{"formula": "V2CAs MAX phase", "xc": "DFT (r2SCAN)", "formation energy [eV per atom]": -0.6}
{"formula": "tetragonal InPd5As", "sg": "P4/mmm, #123", "xc": "DFT (r2SCAN)", "bulk modulus [GPa]": 160}